Computed values

When the reaction O-H* + WCl5 → O-WCl4* + HCl at a full inhibitor layer of acetic acid (bound by AcOH + OH* → C2H3O2* + H2O; 3.4 per nm²) on amorphous SiO2 surface bearing 4.1 OH groups per nm² (cell footprint 1.45 nm²) is calculated with HSE06-D3(BJ)//r²SCAN+rVV10 (remark: not checked against measurements; one patch of a glass that a learned potential made; the slab has a lower form), the apparent barrier (transition state vs. separated reactants) is 1.49 eV, the activation barrier relative to the adsorbed state is 2.76 eV, the shift of the transition-state energy by the inhibitor, inhibited less uninhibited surface, each at its best site is 2.04 eV, the energy change of reaction from isolated reactants to adsorbed products is 1.20 eV and the net reaction energy with reactants and products at infinite separation is -0.18 eV.